Computed values

1. Rh3IrHf4As4 (space group P-43m): DFT (PBEsol) G_VRH 61.76 GPa, Hill-averaged Young's modulus 165.4 GPa, highest zone-center phonon frequency of the computed cell 217.5 cm-1, energy relative to the composition-weighted average of HfRhAs and HfIrAs in their F-43m forms 0.606 meV atom⁻¹, ν (Hill average) 0.339, polycrystalline longitudinal sound velocity 4.692 km/s
2. In4Zn3CaN4 (space group I4mm): DFT (PBEsol) formation energy from the elements 0.15 eV per atom
3. CoRu2(0001) surface (space group P-3m1), 12.6 Å film: HSE06 hybrid DFT computed E_gap 0.00 eV
4. Mo3Nb2Si10 (space group Fmmm), neutral silicon antisite on the molybdenum site (site 1 of 2), 45-atom cell: r2SCAN meta-GGA DOS within ~0.4 eV of E_F 0.206 states/eV per atom
5. Ga2V3HfN2 (space group P3m1), neutral gallium-site vacancy (next to 6 Ga, 3 Hf and 3 V), 32-atom cell: HSE06 hybrid DFT DOS within ~0.4 eV of E_F 0.479 states/eV per atom
6. InPd2U2(100) surface (space group P4/mbm), 7.5 Å film: PET-OMat-S (machine-learned potential) surface energy γ 1.26 J/m²
7. AlPdRhZr(100) surface (space group I-4m2), 8.3 Å film: r2SCAN meta-GGA DOS within ~0.2 eV of E_F 0.588 states/eV per atom
8. GeSe2 (space group P41212): DFT (PBEsol) hole effective mass (harmonic mean over directions) 0.595 m0
9. CoCrB (space group Fmmm), neutral cobalt antisite on the chromium site, 36-atom cell: DFT (PBEsol) DOS within ~0.4 eV of E_F 0.954 states/eV per atom, spin polarisation near the Fermi level -7.08 %, net spin magnetic moment per cell 10.23 μ_B, largest atomic spin magnetic moment 0.818 μ_B
10. MgP2H10O10 (space group P-1), germanium-on-phosphorus substitution, 1 in 4: optB88-vdW net spin magnetic moment per cell 1 μ_B, largest atomic spin magnetic moment 0.105 μ_B
11. Ag2Pd4La (space group I4/mmm), neutral lanthanum-site vacancy, 28-atom cell: HISS DOS within ~0.4 eV of E_F 0.241 states/eV per atom
12. InAgGeO4(100) surface (space group I-4), 13.5 Å film: DFT-LDA computed E_gap 0.75 eV
13. Te2SeO7 (space group Pmn21): SevenNet-l3i5+D3(BJ) (machine-learned potential) bulk modulus B_0 28 GPa
14. ordered Hf0.5Zr1.5Pd(110) surface (space group P4mm), 4.7 Å film: MS-PBEl (remark: doubtful: it includes the strain energy of another functional's geometry) surface energy γ 1.73 J/m²
15. Ag5BiTe6 (space group C2/m): DFT (PBEsol) DOS within ~0.4 eV of E_F 0.493 states/eV per atom
16. In2NaI3(001) surface (space group Immm), 7.2 Å film: HSE06 hybrid DFT computed E_gap 2.23 eV